First-principles data

Ca5SnS6 (No. 12), hole carriers | HSE06 + spin-orbit coupling | S at carrier concentration 1e+18 cm⁻³ and T = 600 K: 740 μV/K | S at carrier concentration 1e+19 cm⁻³ and T = 600 K: 541 μV/K | S at carrier concentration 1e+20 cm⁻³ and T = 600 K: 343 μV/K | S at carrier concentration 1e+21 cm⁻³ and T = 600 K: 145 μV/K
orthorhombic LaGaO3 (Pnma) | DFT-r2SCAN | ε_∞: 4.63 | ionic dielectric constant ε_ion: 22.4 | index of refraction (n): 2.15 | optical anisotropy Δn: 0.035 | electronic zero-frequency reflectivity R(0): 0.134 | electronic dipole polarizability: 7.73 Å³ per formula unit
BiGeSbO6 (No. 163), at 600 K | DFT-r2SCAN | intragrain lattice thermal conductivity along a for a grain size of 100 nm: 3.1 W/(m K) | b-axis κ_ph within one 100 nm crystallite: 3.1 W/(m K) | c-axis lattice thermal conductivity of a single 100 nm grain: 2.3 W/(m K)
Ag2Sn3Te4 (No. 12) | r2SCAN+rVV10 | mean on-site force constant Φ_ii of Ag: 49 N/m | mean on-site force constant Φ_ii of Sn: 39 N/m | mean on-site force constant Φ_ii of Te: 67 N/m